Formula  Symmetry  Case  Theory  Result  expt.
Sr2SnSe3  P-3m1, #164  -  r2SCAN+rVV10  mass density 4.98 g/cc; energy relative to the most stable decomposition products 51 meV per atom; atomisation energy per atom 4.28 eV atom⁻¹  -
Sr3PbSe4  Pm-3m, #221  -  r2SCAN+rVV10  mass density 5.43 g/cc; energy relative to the most stable decomposition products -1 meV per atom; atomisation energy per atom 4.43 eV atom⁻¹  -
LiPCl6  R-3, #148  -  r2SCAN  mass density 2.39 g/cc; energy relative to the most stable decomposition products 137 meV per atom; atomisation energy per atom 2.53 eV atom⁻¹  -
LiNiZnSi  F-43m, #216  -  r2SCAN  mass density 5.67 g/cc; energy relative to the most stable decomposition products 134 meV per atom; atomisation energy per atom 3.33 eV atom⁻¹; DOS at EF 0.28 per eV per atom  -
Lu2BC2  I4/mmm, #139  -  PBE  mass density 9.56 g/cc; energy relative to the most stable decomposition products -2 meV per atom; atomisation energy per atom 6.55 eV atom⁻¹; DOS at EF 0.40 per eV per atom  -
CsAg4Sb2  Cmmm, #65  -  r2SCAN  mass density 6.70 g/cc; atomisation energy per atom 2.60 eV atom⁻¹; DOS at EF 0.352 per eV per atom  -
(HF)3(OF2)  P1  no spin  r2SCAN+rVV10  mass density 1.96 g/cc; atomisation energy per atom 2.70 eV atom⁻¹  -
LiCaF3  Pm-3m  -  PBEsol  mass density 3.42 g/cc  -
SrGaAsO  P63mc  -  r2SCAN  mass density 4.97 g/cc; energy relative to the most stable decomposition products -87 meV per atom; atomisation energy per atom 4.39 eV atom⁻¹  -
NaAsS2  C2/c, #15  -  r2SCAN  mass density 2.98 g/cc; energy relative to the most stable decomposition products 19 meV per atom  NaAsS2 (monoclinic, P21/c): density = 2.86 g/cm³ (directly measured density)
lead chloride iodide  Cmcm, #63  -  rev-vdW-DF2  mass density 6.00 g/cc  -
TiP2O6F2  P-3m1, #164  -  vdW-DF3-opt2  mass density 2.86 g/cc; energy relative to the most stable decomposition products -24 meV per atom  -
1T-TiSeS  P3m1  -  r2SCAN+rVV10  mass density 4.25 g/cc; energy relative to the most stable decomposition products -4 meV per atom; atomisation energy per atom 4.98 eV atom⁻¹  -
ZrNiPb  F-43m, #216  -  r2SCAN  mass density 9.97 g/cc; energy relative to the most stable decomposition products -121 meV per atom; atomisation energy per atom 4.89 eV atom⁻¹  -
SmZr2F11  Ibam, #72  -  r2SCAN  mass density 4.29 g/cc; energy relative to the most stable decomposition products 10 meV per atom  -
Y2PtN2  I4/mmm, #139  -  r2SCAN+D4  mass density 8.94 g/cc; energy relative to the most stable decomposition products -37 meV per atom; DOS at EF 0.05 per eV per atom  -
Li2CS3  C2/c, #15  -  r2SCAN  mass density 1.72 g/cc; energy relative to the most stable decomposition products 171 meV per atom; atomisation energy per atom 3.86 eV atom⁻¹  -
RbMgBO3  P213, #198  -  r2SCAN+rVV10  mass density 3.41 g/cc; energy relative to the most stable decomposition products 2 meV per atom; atomisation energy per atom 5.57 eV atom⁻¹  -
InTaN2  I-42d, #122  -  r2SCAN  mass density 7.23 g/cc; energy relative to the most stable decomposition products 306 meV per atom; atomisation energy per atom 5.54 eV atom⁻¹  -
YRuSi  Pnma, #62  -  PBEsol  mass density 6.92 g/cc; DOS at EF 0.80 per eV per atom  -
KB2F7  C2, #5  -  r2SCAN+rVV10  mass density 2.03 g/cc; atomisation energy per atom 5.11 eV atom⁻¹  -
NiCuSn2  Pmma, #51  -  r2SCAN  mass density 8.42 g/cc; energy relative to the most stable decomposition products 5 meV per atom; atomisation energy per atom 3.87 eV atom⁻¹; DOS at EF 0.42 per eV per atom  -
Cd2SiTe4  I-4, #82  -  r2SCAN+rVV10  mass density 5.61 g/cc; energy relative to the most stable decomposition products 0 meV per atom; atomisation energy per atom 2.83 eV atom⁻¹  -
NaMgCoH6  F-43m, #216  -  r2SCAN  mass density 2.64 g/cc; energy relative to the most stable decomposition products -21 meV per atom; atomisation energy per atom 2.69 eV atom⁻¹  -
Hf3Zr3ReSb2  P-62m, #189  -  r2SCAN  mass density 10.56 g/cc; atomisation energy per atom 5.96 eV atom⁻¹; DOS at EF 0.824 per eV per atom  -
orthorhombic BaBr2  Pnma  -  r2SCAN  mass density 4.76 g/cc; atomisation energy per atom 4.11 eV atom⁻¹  density = 4781 kg/m³ (297 K), cohesive energy = 4.04 eV per atom (heats of formation)
lead(II) thiocyanate  P-4m2, #115  -  r2SCAN  mass density 3.77 g/cc; energy relative to the most stable decomposition products 328 meV per atom; atomisation energy per atom 4.66 eV atom⁻¹  Pb(SCN)2 (monoclinic, C2/c): density = 3.82 g/cm³
ScVN2  P63/mmc, #194  -  r2SCAN  mass density 5.31 g/cc; energy relative to the most stable decomposition products 70 meV per atom; atomisation energy per atom 6.27 eV atom⁻¹  -
Rb2NaLuF6  Fm-3m  -  r2SCAN  mass density 4.77 g/cc; energy relative to the most stable decomposition products -16 meV per atom; atomisation energy per atom 4.79 eV atom⁻¹  -
YbMg4S5  I4/m, #87  -  r2SCAN  mass density 3.83 g/cc; energy relative to the most stable decomposition products 45 meV per atom; atomisation energy per atom 4.15 eV atom⁻¹  -
AlS4  I41/amd, #141  -  r2SCAN+rVV10  mass density 2.14 g/cc; energy relative to the most stable decomposition products 273 meV per atom; atomisation energy per atom 3.57 eV atom⁻¹; DOS at EF 0.36 per eV per atom  -
KNaMg2H3F3  R32, #155  -  r2SCAN  mass density 2.34 g/cc; energy relative to the most stable decomposition products 32 meV per atom; atomisation energy per atom 3.41 eV atom⁻¹  -